[r²SCAN+rVV10] α-cristobalite SiO2(101) surface with 4.9 single silanol groups per nm², band of the O-H stretch of OH bonded to Si (one mode per cell) at the reacting site before the step O-SiH2I* + H2O → O-SiH2(OH)* + HI (earlier: SiH2I2 binds at O-H and loses I as HI), cell area 1.6 nm²: mean bond distance of the stretching bonds = 0.960 Å, Cartesian interatomic force constant along the bond = 50.4 eV/Å²